Sr2PdGe2 (C2/m), neutral Sr vacancy (11-fold site), 30-atom cell, from the pure elements
functional: PET-OMat-S (machine-learned potential)
defect formation enthalpy ΔH_f: 3.00 eV

GaAl₃As₄ (R3m), neutral missing Al atom (v_Al) (site 2 of 6), pure-element reservoirs, 48-atom supercell
functional: WC
remark: doubtful: it includes the strain energy of another functional's geometry
defect formation enthalpy ΔH_f: 3.94 eV

K₃Cu₃As₂ (R3̄m), neutral Cu on the As site (Cu_As), pure-element reservoirs, 32-atom supercell
functional: LDA
remark: doubtful: it includes the strain energy of another functional's geometry
defect formation enthalpy ΔH_f: 3.12 eV

Ta₂NbMoSe₈ (P6̄m2), neutral missing Se atom (v_Se) (site 1 of 4), pure-element reservoirs, 36-atom supercell
functional: HSE06
remark: doubtful: it includes the strain energy of another functional's geometry
defect formation enthalpy ΔH_f: 3.46 eV

In₈N₇As (Pm), neutral missing N atom (v_N) (site 2 of 7), pure-element reservoirs, 32-atom supercell
functional: r2SCAN
defect formation enthalpy ΔH_f: 1.91 eV

BaOsBiO₆ (P312), neutral interstitial H (Hᵢ), pure-element reservoirs, 27-atom supercell
functional: AM05
remark: doubtful: it includes the strain energy of another functional's geometry
defect formation enthalpy ΔH_f: 1.40 eV

BaCa (R3̄m), neutral interstitial N (Nᵢ), Ca-rich environment, 32 atoms per supercell
functional: r2SCAN
defect formation enthalpy ΔH_f: -1.96 eV

GaAl₆As₆Sb (R3m), neutral Sb on the As site (Sb_As) (site 1 of 6), pure-element reservoirs, 42-atom supercell
functional: PBEsol+D3
remark: doubtful: it includes the strain energy of another functional's geometry
defect formation enthalpy ΔH_f: 0.57 eV

Ga3Al4As2Sb5 (P1), neutral Sb-on-As antisite (site 2 of 2), 28-atom cell, from the pure elements
functional: HSE06
remark: doubtful: it includes the strain energy of another functional's geometry
defect formation enthalpy ΔH_f: 0.49 eV

Au₅In₃ (Cmcm), neutral interstitial H (Hᵢ), Au-rich environment, 32 atoms per supercell
functional: vdW-DF-cx
remark: doubtful: it includes the strain energy of another functional's geometry
defect formation enthalpy ΔH_f: 0.44 eV

Ta₂Sn₃S₂Se₈ (P3m1), neutral missing Se atom (v_Se) (site 3 of 8), pure-element reservoirs, 45-atom supercell
functional: PET-MAD-S 1.6 (machine-learned potential)
remark: doubtful: it includes the strain energy of another functional's geometry
defect formation enthalpy ΔH_f: 2.45 eV

Ti2ZnAl (P4/mmm), neutral Ti-on-Al antisite, 32-atom cell, from the pure elements
functional: r2SCAN
defect formation enthalpy ΔH_f: 1.10 eV

Y₂CrPt₃Si₄ (P4̄m2), neutral missing Pt atom (v_Pt) (5-fold site), pure-element reservoirs, 30-atom supercell
functional: PET-OMat-S (machine-learned potential)
defect formation enthalpy ΔH_f: 2.78 eV

VNi₂Si₃ (P4̄m2), neutral interstitial C (Cᵢ), pure-element reservoirs, 24-atom supercell
functional: r2SCAN
remark: doubtful: it includes the strain energy of another functional's geometry
defect formation enthalpy ΔH_f: 1.61 eV

GaBSb₂ (R3m), neutral missing Sb atom (v_Sb) (next to 1 B and 3 Ga), pure-element reservoirs, 28-atom supercell
functional: TPSS
remark: doubtful: it includes the strain energy of another functional's geometry
defect formation enthalpy ΔH_f: 0.54 eV

Ti₂FeIr (Fm3̄m), neutral missing Ir atom (v_Ir), pure-element reservoirs, 32-atom supercell
functional: r2SCAN
remark: doubtful
defect formation enthalpy ΔH_f: 3.48 eV

MgCdZn8Te10 (P1), neutral Te vacancy (site 6 of 10), 40-atom cell, from the pure elements
functional: PBEsol
defect formation enthalpy ΔH_f: 3.11 eV

InCr₃VTe₈ (R3m), neutral missing Te atom (Va_Te) (next to 3 Cr and 1 In), pure-element reservoirs, 26-atom supercell
functional: PBEsol
defect formation enthalpy ΔH_f: 1.57 eV

Ta₂NbVO₁₀ (Amm2), neutral missing O atom (Va_O) (site 4 of 6), pure-element reservoirs, 28-atom supercell
functional: PBEsol
defect formation enthalpy ΔH_f: 5.13 eV

WMo₃S₄Te₄ (P6̄m2), neutral S on the Te site (S_Te) (site 2 of 2), pure-element reservoirs, 48-atom supercell
functional: HSE06
remark: doubtful: it includes the strain energy of another functional's geometry
defect formation enthalpy ΔH_f: -1.24 eV

YNb₂Ru₃ (P4/mmm), neutral Ru on the Nb site (Ru_Nb), pure-element reservoirs, 24-atom supercell
functional: r2SCAN+D3(BJ)
defect formation enthalpy ΔH_f: 1.83 eV

CaInVF₆ (P312), neutral interstitial Xe (Xeᵢ), pure-element reservoirs, 27-atom supercell
functional: HSE06
remark: doubtful: it includes the strain energy of another functional's geometry
defect formation enthalpy ΔH_f: 2.08 eV

In2Ga3P3S3 (Pm), neutral S vacancy (2-fold site), 33-atom cell, from the pure elements
functional: r2SCAN+D4
remark: doubtful: it includes the strain energy of another functional's geometry
defect formation enthalpy ΔH_f: 1.56 eV

Sr₄Au₂N (I4/mmm), neutral missing Sr atom (v_Sr) (10-fold site), pure-element reservoirs, 35-atom supercell
functional: rev-vdW-DF2
remark: doubtful: it includes the strain energy of another functional's geometry
defect formation enthalpy ΔH_f: 1.89 eV